Calculated properties

According to r2SCAN+rVV10, a-C90B5N5 (3.338 g/cc) (remark: a learned potential made the glass) has a Young's modulus of 840 GPa, an average coordination number Z of 3.86, a bond length averaged over all bonds of 1.530 Å, an E_form of 0.556 eV per atom and a P of 16 GPa.

At the r2SCAN+rVV10 level, a-Si63N28O9 (2.345 g/cc) (remark: a learned potential made the glass) shows a Young's modulus of 128 GPa, a bond length averaged over all bonds of 2.010 Å, an E_form of -0.720 eV per atom and a P of -4.1 GPa.

According to r2SCAN+rVV10, a-C72B28 (3.122 g/cc) (remark: a learned potential made the glass) has a Young's modulus of 654 GPa, an average coordination number Z of 4.06, a bond length averaged over all bonds of 1.567 Å, an E_form of 0.529 eV per atom and a P of 24 GPa.

At the r2SCAN+rVV10 level, a-Si0.1B0.42C0.41H0.07 (2.721 g/cc) (remark: a learned potential made the glass) shows a Young's modulus of 349 GPa, a bond length averaged over all bonds of 1.667 Å, an E_form of 0.214 eV per atom and a P of 12 GPa.

According to r2SCAN+rVV10, amorphous C95B5 at 3.056 g/cm³ (remark: a learned potential made the glass) has a Young's modulus of 691 GPa, an average coordination number Z of 3.77, a bond length averaged over all bonds of 1.538 Å, an E_form of 0.588 eV per atom and a P of 5.5 GPa.

At the r2SCAN+rVV10 level, amorphous B54N46 at 2.927 g/cm³ (remark: a learned potential made the glass) shows a Young's modulus of 436 GPa, an average coordination number Z of 3.65, a bond length averaged over all bonds of 1.541 Å, an E_form of -0.805 eV per atom and a P of 8.2 GPa.

According to r2SCAN+rVV10, a-Si0.05B0.35N0.3H0.3 (1.649 g/cc) (remark: a learned potential made the glass) has a Young's modulus of 62.6 GPa, a bond length averaged over all bonds of 1.511 Å, an E_form of -0.638 eV per atom and a P of 0.47 GPa.

According to r2SCAN+rVV10, amorphous N51Si49 at 2.551 g/cm³ (remark: a learned potential made the glass) has a Young's modulus of 187 GPa, an average coordination number Z of 3.45, a bond length averaged over all bonds of 1.832 Å, an E_form of -0.839 eV per atom and a P of -6.5 GPa.

According to r2SCAN+rVV10, a-H48C26Si16O10 (2.083 g/cc) (remark: a learned potential made the glass) has a Young's modulus of 93.9 GPa, a bond length averaged over all bonds of 1.754 Å, an E_form of -0.493 eV per atom and a P of 7.4 GPa.

According to r2SCAN+rVV10, amorphous H32N31Si30B7 at 2.419 g/cm³ (remark: a learned potential made the glass) has a Young's modulus of 141 GPa, a bond length averaged over all bonds of 1.744 Å, an E_form of -0.562 eV per atom and a P of 4.2 GPa.

At the r2SCAN+rVV10 level, a-C0.95H0.05 (3.220 g/cc) (remark: a learned potential made the glass) shows a Young's modulus of 809 GPa, an average coordination number Z of 3.84, a bond length averaged over all bonds of 1.532 Å, an E_form of 0.538 eV per atom and a P of 10 GPa.

At the r2SCAN+rVV10 level, amorphous C59Si35H6 at 2.712 g/cm³ (remark: a learned potential made the glass) shows a Young's modulus of 263 GPa, a bond length averaged over all bonds of 1.821 Å, an E_form of 0.346 eV per atom and a P of -1.5 GPa.

At the r2SCAN+rVV10 level, a-C (2.729 g/cc) (remark: a learned potential made the glass) shows a Young's modulus of 481 GPa, an average coordination number Z of 3.39, a bond length averaged over all bonds of 1.502 Å, an E_form of 0.632 eV per atom and a P of 0.58 GPa.

According to r2SCAN+rVV10, a-B8C84Si8 (2.232 g/cc) (remark: a learned potential made the glass) has a Young's modulus of 228 GPa, an average coordination number Z of 3.25, a bond length averaged over all bonds of 1.555 Å, an E_form of 0.571 eV per atom and a P of -2.6 GPa.

At the r2SCAN+rVV10 level, a-H50C37Si7O6 (1.902 g/cc) (remark: a learned potential made the glass) shows a Young's modulus of 85.8 GPa, a bond length averaged over all bonds of 1.623 Å, an E_form of -0.237 eV per atom and a P of 6.4 GPa.

According to r2SCAN+rVV10, amorphous H50C25Si15O10 at 1.944 g/cm³ (remark: a learned potential made the glass) has a Young's modulus of 78.6 GPa, a bond length averaged over all bonds of 1.759 Å, an E_form of -0.536 eV per atom and a P of 5.0 GPa.

At the r2SCAN+rVV10 level, a-B38C38N24 (3.014 g/cc) (remark: a learned potential made the glass) shows a Young's modulus of 543 GPa, an average coordination number Z of 3.74, a bond length averaged over all bonds of 1.554 Å, an E_form of -0.104 eV per atom and a P of 11 GPa.